DFT results

TiPdAuIn [F-43m]
functional: PBEsol
enthalpy of formation: -0.47 eV/atom

TaAuPtPd [I-4m2]
functional: r²SCAN
enthalpy of formation: -0.39 eV/atom

barium iron oxide Ba2FeO3 [#71]
functional: LDA
enthalpy of formation: -2.61 eV/atom

hexagonal AlPdY [#189]
functional: WC
enthalpy of formation: -0.90 eV/atom

barium calcium scandium antimonide Ba4CaSc3Sb4 [#121]
functional: PBEsol
enthalpy of formation: -0.80 eV/atom

Ti3ZrC2As2 [P3m1]
functional: PBEsol
enthalpy of formation: -0.98 eV/atom

Ag2Na3H5 [C2/m]
functional: PET-MAD-S 1.6 (machine-learned potential)
enthalpy of formation: 0.11 eV/atom

scandium hafnium telluride Sc2HfTe4 [#65]
functional: SG4
enthalpy of formation: -1.06 eV/atom

scandium zirconium nitride ScZr3N4 [#65]
functional: PBEsol
enthalpy of formation: -2.00 eV/atom

calcium magnesium bismuth arsenide Ca2MgBiAs [#36]
functional: PBEsol
enthalpy of formation: -0.90 eV/atom

CdHgMg2Te6Zn2 [#3]
functional: PBEsol
enthalpy of formation: -0.40 eV/atom

calcium titanium nitride CaTiN2 [#122]
functional: r²SCAN
enthalpy of formation: -1.57 eV/atom